Calculated properties

amorphous 5:1:6 indium-gallium-zinc oxide, In atom (bonded to 6 O at 2.13 to 2.21 Å), quenched sample no. 6, free of defects by HSE06 on r2SCAN geometries (remark: such values missed their lab check, which had only other elements; a learned potential made the glass) => quadrupole coupling C_Q of ¹¹⁵In 127 MHz
the gas-phase protolysis SiI2(OCH3)2 + HI → SiI3OCH3 + CH3OH by transition-state theory with Eckart tunneling on PBE0-D3(BJ)//ωB97X-D3(BJ) (remark: the same calculation in ωB97M-V missed its lab check on rates) => log10 of the rate constant in cm³ molecule⁻¹ s⁻¹ (100 °C, high-pressure limit) -24.9, log10 of the rate constant in cm³ molecule⁻¹ s⁻¹ (200 °C, high-pressure limit) -22.6, log10 of the rate constant in cm³ molecule⁻¹ s⁻¹ (300 °C, high-pressure limit) -21.1, log10 of the rate constant in cm³ molecule⁻¹ s⁻¹ (400 °C, high-pressure limit) -20.0
antipolar o-HfO2 (Pbca) with 6.25% Sc cation substitution compensated by 1.56% vacancies on the O sublattice, coherent with the (001) plane of the polar phase at +3% biaxial strain, in its own most stable orientation, one SQS supercell (Hf30Sc2O63) by DFT-LDA (remark: not checked against measurements) => energy relative to the polar Pca21 film -35.3 meV per formula unit
GaInZnO4 (space group R3m), lead replacing indium, modeled as ordered, net charge +1 per defect, ignoring phonon scattering by free carriers, mean over all directions by HSE06 (partly with r2SCAN force constants) + T-matrix and Boltzmann transport (remark: the same calculation in r2SCAN missed its lab check on dopants that give free carriers; the defect's scattering is probably a little low; the real, disordered material conducts heat much less well) => threshold defect concentration (lowering the lattice thermal conductivity at 300 K by 10%) 7.6e+19 cm⁻³
wurtzite AlN (space group P63mc), Sr on Al's site, charge 0, spin 1/2, about Cs symmetry, nucleus: Al with 4 N at 1.86 to 1.93 Å, 1.93 Å from the atom with the most spin by PBEsol on HSE06 geometries (remark: the isotropic part lacks core polarization) => isotropic ²⁷Al hyperfine coupling a -13.1 MHz, axial ²⁷Al hyperfine coupling b (A∥ = a + 2b) 0.61 MHz
CH2OH adsorbed on Al/Cu-terminated θ-CuAl2(101) by RPBE//rev-vdW-DF2 (remark: the same calculation in rev-vdW-DF2 missed its lab check) => formation energy (against CH4(g), H2O(g) and H2(g)) 1.72 eV
Pt(CH3)2(cod)/O3/H2 thermal ALD of Pt on Pt(111), doses: 10 Pa for 2 s then 100 Pa for 10 s then 100 Pa for 10 s, with 5 s purges, cod: 1,5-cyclooctadiene by a mean-field microkinetic model on rev-vdW-DF2 (worse than guessing on published processes) (remark: this model missed its lab check; the precursor already loosens a ligand as it lands; the model has no sink for the precursor's carbon, so any that stays limits growth; the precursor may go on decomposing, so the real window may end far lower; the film may be impure) => lowest temperature of the ALD window (scanned from 50 to 400 °C) 175 °C
zinc blende AlN with Y on 16.7% of the cation sites, stress-free, one quasi-random Al40Y8N48 cell by GGA-PBEsol (remark: not checked against measurements) => energy relative to the wurtzite phase 42.8 meV per formula unit
amorphous Ga-Zn-O with Ga:Zn = 5:1, Ga atom (bonded to 4 O; to 5 O without the defect; 2.19 Å from the defect) at an O vacancy (charge +2; the missing O was bonded to 3 Ga; nearest metals Ga at 2.0 Å, Ga at 2.2 Å, Ga at 2.2 Å, Ga at 3.1 Å and Ga at 3.6 Å) by HSE06 on r2SCAN geometries (remark: such values missed their lab check; a learned potential made the glass) => quadrupole coupling C_Q of ⁷¹Ga 22.9 MHz
interstitial H in amorphous In-Sb oxide (In:Sb = 5:1), charge +1, as a hydroxyl whose O is bonded to In at 2.18 Å, In at 2.19 Å, In at 2.40 Å, with the next O 1.57 Å from H by r2SCAN meta-GGA (remark: a learned potential made the glass; this method's wavenumbers just missed their lab check) => harmonic O-H stretch wavenumber 2841 cm-1, O-H bond length 1.009 Å, Bader charge of H 0.62 e
monoclinic ZrO2 (space group P21/c), niobium–strontium defect pair (Nb(Zr)–Sr(Zr)), charge -2, spin 1/2, about C1 symmetry, nucleus: O with 1 Nb at 2.04 Å and 2 Zr at 2.08 to 2.14 Å, 2.04 Å from the atom with the most spin by PBEsol on HSE06 geometries => isotropic ¹⁷O hyperfine coupling a 3.63 MHz, axial ¹⁷O hyperfine coupling b (A∥ = a + 2b) -3.11 MHz, quadrupole coupling eQVzz/h of ¹⁷O -1.51 MHz, net spin on the atom (in its Voronoi cell) 0.033 electrons
ferroelectric Pca2_1 Hf0.5Zr0.5O2(001) film sandwiched between Mo(110) electrodes under short-circuit conditions, 8 cation planes thick, ordered alloy, bcc Mo strained to fit the film, abrupt single-domain model, polarization counted from cubic fluorite, with Ta in place of the metal of the electrode's first plane at its top interface, polarized toward the top interface, planes counted from the interface that the polarization points away from by r2SCAN+rVV10 (remark: not checked against measurements) => density of states at the Fermi level in cation plane 7 0.013 per eV per cation, density of states at the Fermi level in cation plane 8 0.23 per eV per cation